L21 MnCo2Al by DFT (LDA) -> mean Fermi velocity 1.489 10⁵ m/s, spin polarisation near the Fermi level 92.18 %, largest spin moment on one atom 2.502 μB
CaCu2Sn [R-3m] by DFT-HSE06 (remark: doubtful) -> mean Fermi velocity 9.560 10⁵ m/s
GaAg3 [Pm-3m] by OFR2 (remark: doubtful) -> mean Fermi velocity 11.54 10⁵ m/s
PdNiAuIn [Pmmm] by DFT-PBEsol (remark: doubtful) -> mean Fermi velocity 4.034 10⁵ m/s
CaZn2In [P4/mmm] by AM05 (remark: doubtful) -> mean Fermi velocity 7.924 10⁵ m/s
Mg2ZnIn [Cmmm], with the lattice vectors of Mg2AuIn by DFT-r2SCAN (remark: doubtful) -> mean Fermi velocity 10.27 10⁵ m/s
ScMgAu2 [P4/mmm] by DFT (LDA) (remark: doubtful) -> mean Fermi velocity 6.391 10⁵ m/s
HfTi2Ga [P4/mmm] by optB88-vdW (remark: doubtful) -> mean Fermi velocity 2.241 10⁵ m/s
Ta2ZnAl [I4/mmm] by SOGGA (remark: doubtful) -> mean Fermi velocity 4.764 10⁵ m/s
Sc2RuPt [P4/mmm] by vdW-DF-cx (remark: doubtful) -> mean Fermi velocity 5.036 10⁵ m/s
CsCl-type CaPd by DFT-PBEsol (remark: doubtful) -> mean Fermi velocity 4.515 10⁵ m/s
LaAlGe (lanthanum aluminum germanide) [P-6m2] by HISS (remark: doubtful) -> mean Fermi velocity 5.113 10⁵ m/s
AuPdIn2 [Pm] by DFT-HSE06 (remark: doubtful) -> mean Fermi velocity 9.716 10⁵ m/s
Mg2InGa [P4/mmm] by rVV10 (remark: doubtful) -> mean Fermi velocity 10.36 10⁵ m/s
ScO (scandium monoxide) [P63/mmc] by DFT-PBEsol (remark: doubtful) -> mean Fermi velocity 3.724 10⁵ m/s
RhIn [P63/mmc], with the lattice vectors of PdIn by SCAN+rVV10 (remark: doubtful) -> mean Fermi velocity 2.452 10⁵ m/s
Sc2PtAg [P4/mmm] by DFT-PBEsol -> mean Fermi velocity 5.026 10⁵ m/s, Drude plasma energy (mean over directions) 5.841 eV, Drude plasma energy (in the basal plane) 5.911 eV, Drude plasma energy (along c) 5.699 eV, resistivity times mean free path, ρλ (mean over directions) 8.360 10⁻¹⁶ Ω m², resistivity times mean free path, ρλ (in the basal plane) 8.201 10⁻¹⁶ Ω m²
BiTe3 [P4/mmm] by DFT-PBEsol -> mean Fermi velocity 11.70 10⁵ m/s, elastic constant C11 73.03 GPa, elastic constant C12 76.36 GPa, elastic constant C13 25.55 GPa, elastic constant C33 106.2 GPa, elastic constant C44 2.86 GPa
Hf3Ag [P4/mmm] by DFT-r2SCAN (remark: doubtful) -> mean Fermi velocity 2.612 10⁵ m/s
NbTa2Mo [F-43m], with the lattice vectors of NbW2Mo by DFT-r2SCAN (remark: doubtful) -> mean Fermi velocity 6.487 10⁵ m/s
HfNbC2 [R-3m], +1% biaxial strain parallel to (11-20) by HSEsol -> mean Fermi velocity 7.388 10⁵ m/s
NbGa [Cmcm], -0.5% biaxial strain parallel to (010) by TM -> mean Fermi velocity 4.593 10⁵ m/s, energy relative to the unstrained cell 1.162 meV/atom, mean in-plane stress, positive in tension -1.886 GPa
WMoRh2 [Cmmm] by DFT-PBEsol (remark: doubtful) -> mean Fermi velocity 6.199 10⁵ m/s
TaAu [P4/nmm] by DFT-r2SCAN -> mean Fermi velocity 5.526 10⁵ m/s